Simulation summary

compound  case  theory  remark  classical activation energy for electron capture at charge 0, from the CC diagram [eV]  Marcus activation energy for electron capture by the defect in charge state 0 [eV]
m-O2Zr  Mg_Zr, net magnetization 0 μB (q = 0), 1 μB (q = -1)  HSE06  one charge is never the lowest (negative U); one vibration describes it poorly; from an extrapolated curve; such barriers missed their lab check, and real ones can be far lower  0.03  0.00